formula & space group & system & experiment & theory & remark & result \\
\hline
Al$_3$AsSb$_2$ & P$\bar{4}$m2 & neutral antimony vacancy defect (site 1 of 3), 24-site supercell & - & DFT-PBE & doubtful & net spin moment of the cell 0.333 μB; largest spin moment on one atom 0.022 μB \\
SnGe & Imm2 & As substituting for Ge (site 3 of 5), 1 in 15 & - & r²SCAN+rVV10 & - & density of states within about 0.4 eV of the Fermi level 0.132 states/eV per atom \\
ZnPdZr$_2$ & - & slab cut parallel to the (110) plane, around 10 angstroms thick, outermost palladium swapped out for cobalt & - & DFT-PBE & - & density of states within about 0.2 eV of the Fermi level 1.193 states/eV per atom \\
WSiGe & Pmmn & - & - & rSCAN & - & density of states within about 0.4 eV of the Fermi level 0.161 states/eV per atom \\
Al$_2$MgH$_8$ & P$\bar{3}$m1 & two-dimensional (2D) nanosheet, 3-layer slab & - & PBEsol+D3(BJ) & - & electron affinity 3.23 eV \\
ordered In0.5Ga0.25Al0.25P & No. 156 & Zn_Al defect, on 1 of 4 sublattice sites & - & DFT-PBE & doubtful: it includes the strain energy of another functional's geometry & substitution energy 1.27 eV \\
Be$_2$GeSiAs$_4$ & I$\bar{4}$ & - & - & DFT-PBEsol & - & lattice constant a 5.359 Å; lattice constant c 10.74 Å \\
6H-ZnS & P6$_3$mc & (10$\bar{1}$0) face, 10.9 Å thin film & ZnS (phase not stated): ionisation energy 7.6 eV & LAK & - & ionization potential 5.44 eV \\
BiSb$_3$Te$_6$ & - & neutral tellurium vacancy defect (site 5 of 6) in a sheet, 20-site supercell & - & hybrid DFT (HSE06) & - & theoretical widest gap near the Fermi level 0.679 eV; theoretical gap between filled and empty levels 0.679 eV \\
Ga$_3$Ti & Pm$\bar{3}$m & (111) face, 6.8 Å thin film & - & r²SCAN+SOC & - & density of states within about 0.2 eV of the Fermi level 0.523 states/eV per atom \\
Zr$_3$SiO$_8$ & Cmmm & antimony substituting for zirconium (site 2 of 2), 1 of 6 replaced & - & DFT-PBEsol & doubtful & net spin moment of the cell 0.258 μB; largest spin moment on one atom 0.061 μB \\
ordered Ge$_{0.5}$Sn$_{0.5}$O$_2$ & P2$_1$/c & (001) face, 10.3 Å thin film & - & DFT-PBE & - & theoretical band gap 1.11 eV \\